crystal; space group; method; remark; result
MgZrNi2Sb2; R3m; DFT (LDA); doubtful: the gap is so narrow that the bands may be crossed or inverted; computed band gap 0.1 eV
Ni3Ag2PtCu9; Cm, monoclinic; HISS; -; magnetization M 0.2 μB/atom